BaAs (barium arsenide) in P$\bar{6}$2m by r2SCAN+rVV10 -> ΔE$_{f}$ -1.30 eV/atom
GaPO$_{4}$ in F$\bar{4}$3m by PBEsol -> ΔE$_{f}$ -2.10 eV/atom; vs measured: GaPO4 (trigonal, P3121): formation enthalpy -1413 kJ/mol
GdRuO4 in C2/c by r2SCAN -> ΔE$_{f}$ -2.20 eV/atom
Mn$_{2}$InCr$_{3}$Se$_{8}$ (manganese indium chromium selenide) in R$\bar{3}$m by r2SCAN -> ΔE$_{f}$ -0.85 eV/atom
Ca$_{2}$Ge$_{3}$O$_{8}$ in C2/m by r2SCAN+rVV10 -> ΔE$_{f}$ -2.43 eV/atom
V$_{3}$Al$_{2}$B$_{2}$ (vanadium aluminum boride) in Cmmm by r2SCAN -> ΔE$_{f}$ -0.55 eV/atom
Sc-Co-In compound Sc$_{2}$CoIn$_{8}$ in P4/mmm by r2SCAN -> ΔE$_{f}$ -0.29 eV/atom
Rh-Ag compound Rh$_{2}$Ag in P$\bar{3}$m1 by r2SCAN -> ΔE$_{f}$ 0.16 eV/atom
SrZn$_{2}$O$_{3}$ (strontium zinc oxide) in Pmn2$_{1}$ by r2SCANh -> ΔE$_{f}$ -2.03 eV/atom
AgCd2GaSe2S2 in Cm by r2SCAN+rVV10 -> ΔE$_{f}$ -0.59 eV/atom
Zn3V2O8 in P-1 by r2SCAN+U -> ΔE$_{f}$ -2.06 eV/atom
Y-Pt compound YPt$_{4}$ in Imma by r2SCAN -> ΔE$_{f}$ -0.83 eV/atom
Sc$_{7}$Ni$_{2}$S$_{2}$ (scandium nickel sulfide) in Imm2 by r2SCAN -> ΔE$_{f}$ -0.96 eV/atom
Os-Al compound Os$_{2}$Al$_{3}$ in I4/mmm by r2SCAN -> ΔE$_{f}$ -0.56 eV/atom
GeSe$_{2}$ in I$\bar{4}$2d by HSE06 -> ΔE$_{f}$ -0.31 eV/atom; vs measured: GeSe2 (phase not stated): formation enthalpy -90 kJ/mol (298 K)
Ag$_{2}$ZnSiO$_{4}$ in Pc by r2SCANh -> ΔE$_{f}$ -1.64 eV/atom
NbAs (niobium arsenide) in I4$_{1}$md by r2SCAN+rVV10 -> ΔE$_{f}$ -0.82 eV/atom
Mn$_{6}$Co$_{5}$Ge (manganese cobalt germanide) in Pmmm by r2SCAN -> ΔE$_{f}$ -0.19 eV/atom
MnPtZn2 in Fm-3m by r2SCAN -> ΔE$_{f}$ -0.46 eV/atom
ZnSnBiAs in R3m by r2SCAN+rVV10 -> ΔE$_{f}$ 0.03 eV/atom
TlCuHfSe3 in Cmcm by HSE06 -> ΔE$_{f}$ -1.00 eV/atom
AlNbO4 in P2/c by HSE06 -> ΔE$_{f}$ -2.91 eV/atom
Tl$_{2}$Cu$_{2}$ZrTe$_{4}$ (thallium copper zirconium telluride) in C2/m by r2SCAN+rVV10 -> ΔE$_{f}$ -0.51 eV/atom
ZnSe in P63mc by r2SCAN -> ΔE$_{f}$ -0.85 eV/atom; vs measured: ZnSe (α, F-43m): formation enthalpy -170.5 kJ/mol, or -0.8836 eV/atom (298.15 K, third-law evaluation, transpiration vapour pressure)
o-HfO$_{2}$ in Pca2$_{1}$ by PBE0 -> ΔE$_{f}$ -3.63 eV/atom; vs measured: HfO2 (phase not stated): formation enthalpy -1118 kJ/mol (298 K)
Ni$_{2}$AlGe$_{3}$ (nickel aluminum germanide) in C222$_{1}$ by PBEsol -> ΔE$_{f}$ -0.36 eV/atom
Co-Al compound CoAl$_{6}$ in Cmcm by OFR2 -> ΔE$_{f}$ -0.19 eV/atom
trigonal PrAg3Se3 in P-31m, no. 162 by HSE06 -> ΔE$_{f}$ -0.89 eV/atom
Li7NbO6 in P1 by r2SCAN -> ΔE$_{f}$ -2.34 eV/atom
Cu6ZnFe2Sn3S12 in I-4 by r2SCAN -> ΔE$_{f}$ -0.51 eV/atom
laitakarite (Bi$_{4}$Se$_{3}$) in R$\bar{3}$m by r2SCAN+rVV10 -> ΔE$_{f}$ -0.31 eV/atom
Zn$_{3}$Te$_{2}$Se in Imm2 by r2SCAN -> ΔE$_{f}$ -0.65 eV/atom